DFT results

| Crystal | Symmetry | Functional | Remark | Ratio of bulk modulus to shear modulus | Longitudinal acoustic velocity [km/s] | S-wave velocity V_S [km/s] | Mean acoustic wave velocity [km/s] | T_D [K] | Minimum lattice contribution to the thermal conductivity [W m-1 K-1] |
|---|---|---|---|---|---|---|---|---|---|
| Zr5CuIn4 | P4/mmm | r2SCAN | metallic, and in good metals electrons carry most of the heat | 2.05 | 4.70 | 2.56 | 2.85 | 308 | 0.72 |
| CsLa2AgS4 | Cmcm | r2SCAN+rVV10 | - | 2.03 | 4.13 | 2.25 | 2.51 | 246 | 0.52 |
| MgPd4Au | Cmmm | r2SCAN | metallic, and in good metals electrons carry most of the heat | 3.00 | 4.38 | 2.11 | 2.37 | 283 | 0.77 |
| Mg5MnAu6 | Immm | r2SCAN | metallic, and in good metals electrons carry most of the heat | 2.70 | 3.63 | 1.81 | 2.03 | 233 | 0.60 |
| Na9U3Si4O20F2 | P2/m | r2SCAN+U | - | 1.96 | 5.13 | 2.83 | 3.15 | 395 | 1.1 |
| Ir2TiSn | I4/mmm | r2SCAN | metallic, and in good metals electrons carry most of the heat | 2.34 | 5.05 | 2.63 | 2.95 | 350 | 0.92 |
| AgPd2(PO4)2 | Fddd | r2SCAN | - | 1.88 | 5.32 | 2.97 | 3.30 | 431 | 1.2 |
| hexagonal RbMgF3 | - | r2SCAN | - | 1.64 | 5.45 | 3.16 | 3.51 | 434 | 1.1 |
| NaAg4F5 | I4/m | r2SCAN | - | 4.68 | 3.57 | 1.46 | 1.65 | 205 | 0.63 |
| C24H16HgMn2N4S6Sb2 | P-1 | r2SCAN+rVV10 | - | 2.22 | 3.12 | 1.65 | 1.85 | 237 | 0.66 |
| AgSn2TeS3 | R-3m | r2SCAN+rVV10 | - | 2.90 | 3.68 | 1.79 | 2.01 | 203 | 0.46 |
| Zr6IrBi2 | P-62m | r2SCAN | metallic, and in good metals electrons carry most of the heat | 1.91 | 4.60 | 2.55 | 2.84 | 299 | 0.67 |
| Sr3CuTe2O9 | P-3m1 | r2SCAN | metallic, and in good metals electrons carry most of the heat | 3.17 | 5.57 | 2.63 | 2.96 | 371 | 1.1 |
| B2 MgTl | - | r2SCAN | metallic, and in good metals electrons carry most of the heat | 8.08 | 2.44 | 0.80 | 0.91 | 94 | 0.27 |
| Li2MgSi | P-43m | r2SCAN | - | 1.10 | 7.76 | 4.97 | 5.46 | 645 | 1.6 |
| TiZn2Al | P4/mmm | r2SCAN | metallic, and in good metals electrons carry most of the heat | 1.42 | 6.23 | 3.75 | 4.15 | 504 | 1.3 |